[HSE06@PBE] HfZrO4 (P-4m2), neutral O interstitial, 48-atom cell: calculated largest spacing between adjacent energy levels near the Fermi level = 6.272 eV, calculated HOMO-LUMO energy gap ΔEHL = 6.272 eV
[vdW-DF-cx] Ni3Sn2Sb2 (C2/m), (001) surface, 5.1 Å film: density of electronic states g(E) within roughly 0.2 eV on either side of the Fermi level = 0.574 states/eV per atom